DFT results

crystal, symmetry, system, theory, isotropic ¹⁷O hyperfine coupling a [MHz], axial ¹⁷O hyperfine coupling b (A∥ = a + 2b) [MHz], quadrupole coupling eQVzz/h of ¹⁷O [MHz], net spin on the atom (in its Voronoi cell) [electrons]
monoclinic ZrO2, P21/c, "W on Zr's site, charge -1, spin 3/2, about C1 symmetry, nucleus: O with 3 Zr at 2.13 to 2.28 Å and 1 W at 2.20 Å, 2.2 Å from the atom with the most spin", DD-PBE0 on HSE06 geometries, -2.69, 1.54, -1.09, 0.079
α-Al₂O₃, R3̄c, "La–C defect pair (La(Al)–C(Al)), charge +2, spin 1/2, about C1 symmetry, nucleus: O with 2 Al at 1.83 to 1.85 Å, 1 O at 2.08 Å and 1 La at 2.14 Å, with the most spin", DD-PBE0 on HSE06 geometries, -104, -88.4, -9.46, 0.529